At the GW (G0W0 from r2SCAN) level, a Se_C center in magnesium acetylide (P4_2/mnm) (1 of 32 replaced) (remark: doubtful) shows a calculated widest gap near the Fermi level of 1.784 eV.
According to TASK, the (11-20) surface of Mg2SeTe (R-3m) (12.1 Å film) has a calculated band gap of 2.74 eV.
According to DFT-LDA, a 2D form of gray arsenic (4-layer) has a cleavage energy of 0.65 J/m2.
At the SevenNet-l3i5 (machine-learned potential) level, a Sb_Sn center in Mn3GeSn2 (P6/mmm) (1 of 12 replaced) shows a substitution energy of 0.16 eV.
According to DFT (PBEsol), the CaCo4In6(001) surface (I-42m) (4.8 Å thick film) has a surface energy of 1.32 J/m2.
According to optB88-vdW, the NbRh2Zn(100) surface (I4/mmm) (6.1 Å thick film) (remark: doubtful: it includes the strain energy of another functional's geometry) has a surface energy of 2.36 J/m2.
According to HSEsol, a (11-20) surface slab of SrNiSi2 (approximately 10 Å thick, indexed in the ordered unit cell, with Pd on the outermost Ni sites) has a work function of 3.50 eV.
According to r2SCAN+rVV10, the La2CoCuO6(11-20) surface (R-3) (8.2 Å thick film) (remark: doubtful) has an ionization energy of 5.59 eV.